Formula & Symmetry & Theory & Remark & E$_f$ [eV atom⁻¹] \\
\hline
NbP$_2$ & C2/m, No. 12 & LDA & - & -0.81 \\
Nb$_3$Ta$_4$ & I4/mmm, No. 139 & MS-PBEl & - & 0.00 \\
ordered ZnS$_{0.4}$Te$_{0.6}$ & R3m, No. 160 & BEEF-vdW & doubtful: it includes the strain energy of another functional's geometry & -0.55 \\
Hf$_2$C & Fd$\bar{3}$m, No. 227 & GGA-PBEsol & - & -0.75 \\
Ba2ZnSeO6 & Fm-3m & PBEsol+D3(BJ) & - & -1.95 \\
TlBiO4 & Cmmm & vdW-DF-cx & doubtful: the cells may differ in a second way, such as a distortion that only some of them made, so their differences needn't come from the stated change & -0.84 \\
Ga$_2$CuPd$_4$Sc & P4/mmm, No. 123 & LDA & doubtful: it includes the strain energy of another functional's geometry & -0.67 \\
ordered Hf$_{0.5}$Zr$_{0.5}$MoN$_2$ & P2/m, No. 10 & GGA-PBEsol & - & -1.07 \\
MoTiSi$_3$C$_5$ & P3m1, No. 156 & PET-OMat-S (machine-learned potential) & - & 0.03 \\
AlSb3Nb4O16 & P1 & r²SCAN & - & -2.41 \\
CsAgBr2 & P4/nmm & PBEsol+D3(BJ) & - & -1.26 \\
LaYGeMoO$_8$ & I$\bar{4}$, No. 82 & r²SCAN & - & -2.88 \\
ordered Ga$_{0.25}$Al$_{0.75}$P$_{0.75}$Sb$_{0.25}$ & Pmm2, No. 25 & LDA & - & -0.43 \\
YLi$_3$As$_2$ & P$\bar{3}$m1, No. 164 & HSE & doubtful: it includes the strain energy of another functional's geometry & -1.16 \\
Ir$_4$YSc & F$\bar{4}$3m, No. 216 & rVV10 & - & -0.77 \\
Ti3Cu2 & I4/mmm & r2SCAN+SOC & - & -0.08 \\